Calculated properties

With r2SCAN meta-GGA, we obtain for an O atom (bonded to 1 Ga and 2 Zn; 3.16 Å from the defect) at an O vacancy (charge 0; the missing O was bonded to 1 Ga and 3 Zn; nearest metals Ga at 1.5 Å, Zn at 1.5 Å, Zn at 2.6 Å, Zn at 2.7 Å and Ga at 3.6 Å) in InGaZnO₄ in the amorphous state (remark: such values missed their lab check; a learned potential made the glass) a C_Q(¹⁷O) of 4.93 MHz and an electric field gradient asymmetry parameter of 0.42.